PET-MAD-S 1.6 (machine-learned potential) predicts that NaLiB12C2 (Pm, #6) has a Voigt–Reuss–Hill shear modulus of 169.2 GPa, a Hill Young's modulus E_H of 383.8 GPa, a maximum zone-centre vibrational frequency of the computational cell of 1334 cm-1, an energy of mixing ΔE_mix (reference states: LiB6C and NaB6C, both in space group Amm2) of -0.544 meV per atom, a Poisson's ratio from the Hill-averaged bulk and shear moduli of 0.134 and a polycrystalline longitudinal elastic wave velocity v_l of 12.72 km/s.
HISS gives Mo2Si5C7 (R3m, #160) a near-Fermi-level density of states (DOS, window half-width ≈ 0.4 eV) of 0.199 states/eV per atom.
HSE06 gives YbHg2 (P6/mmm, #191) a calculated E_gap of 0.00 eV.
r2SCAN0 predicts that Hg2Zn5S6Te (R3m, #160) has a calculated largest spacing between adjacent energy levels near the Fermi level of 1.146 eV and a calculated occupied-unoccupied gap of 1.146 eV.